First-principles data

Crystal & Case & Method & Remark & Result \\
\hline
H$_{3}$O⁺-mediated Ge–Si bond hydrolysis in Ge(OH)$_{3}$–SiH$_{3}$ (SiGe cluster model) in aqueous solution & with 3 extra water molecules treated explicitly, 1 mol L⁻¹ etchant, via a dissociative pathway & ωB97M-V/C-PCM//B3LYP-D4 & this method missed its lab check; probably too high, as the hydronium must stay beside the bond & ΔG of the reactant complex vs. separated reactants (25 °C) 11.8 kJ mol⁻¹; relative free energy of transition state 1 from the separated reactants, Ge–Si dissociation and H transfer, 25 °C 229.7 kJ mol⁻¹; Gibbs energy of the reaction intermediate referenced to the infinitely separated reactants (after bond scission, with no group in its place, 25 °C) 168.2 kJ mol⁻¹; G$_{rel}$ of the product complex (25 °C, reference: infinitely separated reactants) 32.7 kJ mol⁻¹ \\
Ge–N hydrolysis step in wet etching of surface-oxidized germanium nitride by pure water (GeF$_{3}$-NH$_{2}$ cluster) & pure water, 3 explicit water molecules added, via the associative pathway & PBE0-D3(BJ)/SMD//B3LYP-D4 & this method missed its lab check & ΔG of the reactant complex vs. separated reactants (25 °C) 22.5 kJ mol⁻¹; free energy of intermediate 1 (adduct) at 25 °C with respect to the separated reactants -19.1 kJ mol⁻¹; relative free energy of the second transition structure (H transfer) at 25 °C, with the sum of the isolated reactants set to zero -19.0 kJ mol⁻¹; ΔG(IM2) relative to isolated reactants (adduct, T = 25 °C) -27.1 kJ mol⁻¹; G$_{rel}$ of the 3rd TS (2 H transfers, T = 25 °C, separated reactants as reference) -23.9 kJ mol⁻¹; Gibbs energy of the third reaction intermediate (adduct) minus the summed Gibbs energies of the individual reactants at 25 °C -52.9 kJ mol⁻¹ \\
the aqueous cleavage of the W-O bond of WO2(OH)-OWO2OH (a cluster model of WO3) by H3PO4 & 2 further explicit waters, etchant at 1 mol/L, a path on which the metal first binds the new group & LC-ωPBE-D3(BJ)/SMD//B3LYP-D4 & this method missed its lab check; includes the metal's uptake of water; the metal may hold too few waters; forms with a further bridge, which can be much lower, were left out & ΔG of the reactant complex vs. separated reactants (25 °C) -33.2 kJ mol⁻¹; free energy of the W–O bond-forming transition state TS1 relative to the isolated reactants at 25 °C -31.7 kJ mol⁻¹; free energy at 25 °C of the intermediate with the bond unbroken and a new non-aqua ligand on the metal centre, relative to the isolated reactants -42.5 kJ mol⁻¹; Gibbs energy of the W–O cleavage transition state (TS2) at 25 °C measured from the reactants at infinite separation -7.0 kJ mol⁻¹; G$_{rel}$ of the product complex (25 °C, reference: infinitely separated reactants) -24.5 kJ mol⁻¹ \\
aqueous etch step in which OH⁻ breaks the Si-N bond of SiF$_{2}$-NH in silicon nitride modeled as the ring cluster SiF$_{2}$NH(SiH$_{2}$NH)$_{3}$ & 1 M etchant, 3 more waters treated explicitly, associative channel & PBE0-D3(BJ)/SMD//B3LYP-D4 & this method missed its lab check & ΔG of the reactant complex vs. separated reactants (25 °C) 25.1 kJ mol⁻¹; free energy of the Si–O bond-forming transition state TS1 relative to the isolated reactants at 25 °C 47.2 kJ mol⁻¹; free energy of intermediate 1 (adduct) at 25 °C with respect to the separated reactants 35.0 kJ mol⁻¹; ΔG(IM2) relative to isolated reactants (adduct, T = 25 °C) -35.8 kJ mol⁻¹; Gibbs energy of the third reaction intermediate (adduct) minus the summed Gibbs energies of the individual reactants at 25 °C 11.4 kJ mol⁻¹; G$_{rel}$ of TS4 (Si-N scission, H transfer, T = 25 °C, isolated reactants as zero) 18.8 kJ mol⁻¹ \\
aqueous Si(SiH$_{3}$)$_{3}$–F + H2O reaction (Si–F cleavage, cluster model of Si following a halogen etch) & pure water, 2 explicit water molecules added, via the associative pathway & DLPNO-CCSD(T)/CBS//B3LYP-D4 plus ωB97M-V/SMD solvation & this method missed its lab check & ΔG of the reactant complex vs. separated reactants (25 °C) 26.0 kJ mol⁻¹; free energy of the Si–O bond-forming transition state TS1 relative to the isolated reactants at 25 °C 82.9 kJ mol⁻¹; free energy of intermediate 1 (adduct) at 25 °C with respect to the separated reactants 78.1 kJ mol⁻¹; ΔG(IM2) relative to isolated reactants (adduct, T = 25 °C) 94.6 kJ mol⁻¹; G$_{rel}$ of TS3 (breaking Si···F bond, 2 H transfers, zero at separated reactants, 25 °C) 100.1 kJ mol⁻¹; G$_{rel}$ of the product complex (25 °C, reference: infinitely separated reactants) 37.4 kJ mol⁻¹ \\
splitting of the Hf–N bond of HfF$_{3}$-NH$_{2}$ (a molecular model of the oxidised surface of hafnium nitride) on reaction with HF in water & microsolvated by 3 extra waters, 1 mol/L etchant, metal binds the entering ligand first & ωB97M-V/C-PCM//B3LYP-D4 & this method missed its lab check; includes the metal's uptake of water; the metal may hold too few waters & ΔG of the reactant complex vs. separated reactants (25 °C) -188.5 kJ mol⁻¹; ΔG‡(TS1) vs. separated reactants (Hf–F formation + H transfer, 25 °C) -144.8 kJ mol⁻¹; free energy at 25 °C of the intermediate with the bond unbroken and a new non-aqua ligand on the metal centre, relative to the isolated reactants -225.4 kJ mol⁻¹; Gibbs energy of the Hf–N cleavage transition state (TS2) at 25 °C measured from the reactants at infinite separation -183.9 kJ mol⁻¹; G$_{rel}$ of the product complex (25 °C, reference: infinitely separated reactants) -237.3 kJ mol⁻¹ \\
aqueous oxidation of the Si-H bond of Si-H on the dimer of a nine-atom cage cut from Si(100) and capped with H (a cluster model of silicon) by ClO⁻ & microsolvated by 3 additional H2O, c(etchant) = 1 mol/L, oxidation in multiple steps & ωB97M-V/C-PCM//B3LYP-D4 & this method missed its lab check & ΔG of the reactant complex vs. separated reactants (25 °C) 37.1 kJ mol⁻¹; free energy of the Si–O bond-forming transition state TS1 relative to the isolated reactants at 25 °C 44.0 kJ mol⁻¹; free energy ΔG of the reaction intermediate referenced to infinitely separated reactants (adduct, 25 °C) 41.3 kJ mol⁻¹; Gibbs energy of TS II relative to the separated reactants, H–O bond formation, Si–H bond cleavage and O–Cl bond cleavage, 25 °C 87.9 kJ mol⁻¹; G$_{rel}$ of the product complex (25 °C, reference: infinitely separated reactants) -365.5 kJ mol⁻¹ \\
aqueous oxidation of the Ge-H bond of GeH$_{2}$(SiH$_{3}$)-H (a SiGe cluster model) by H$_{2}$O$_{2}$ with NH$_{3}$ & 3 more explicit waters, c(etchant) = 1 mol/L, etchant preassembled, oxidation in one step & LC-ωPBE-D3(BJ)/SMD//B3LYP-D4 & this method missed its lab check & ΔG of the reactant complex vs. separated reactants (25 °C) 26.8 kJ mol⁻¹; Gibbs energy of the transition state relative to the separated reactants (Ge-O forms, H-O forms, Ge-H breaks, O-O breaks and H transfer, 25 °C) 181.5 kJ mol⁻¹; G$_{rel}$ of the product complex (25 °C, reference: infinitely separated reactants) -331.4 kJ mol⁻¹ \\